Calculated properties

crystal & space group & case & method & result \\
\hline
γ-trizinc bis(orthophosphate) & - & (13$\bar{1}$) face & DFT (r2SCAN) & γ$_{surf}$ 0.72 J/m² \\
Cu (copper) & - & - & Meep, on r²SCAN & polarization extinction ratio (PER) of the wire grid at 248 nm 24.3 dB; wire-grid transmission for the passed polarisation at 248 nm 44 % \\
CrSnSbO$_{6}$ & No. 102 & - & r²SCAN+U, for one domain at 0 K & abs(d$_{33}$) 0.2 pC/N \\
BiCuP2Te6 & R-3 & - & r²SCAN+rVV10 & magnetic moment per atom 0.00 μB/atom \\
ZrNbN & P4/nmm & - & DFT (r2SCAN) & middle principal plasma frequency normalised by the highest 1; integrated solar absorptance A$_{sol}$ of an optically flat surface 40 %; visible light transmission (VLT) at 200 nm film thickness 0.00 %; localized surface plasmon resonance quality factor −ε$_{1}$/ε$_{2}$ at 555 nm 0.40; reflectance at 555 nm 54 %; difference in reflectivity between polarization directions at a wavelength of 555 nm 9 points \\
MnGaGe & P4/nmm & - & DFT (r2SCAN) & volume per atom 16.2 Å^3/atom \\
MgBeSe$_{2}$ & No. 33 & - & hybrid DFT (HSE06) & theoretical bandgap energy 4.13 eV \\
CaNi3 & R-3m & (10-10) surface & DFT (r2SCAN) & γ$_{surf}$ 1.52 J/m² \\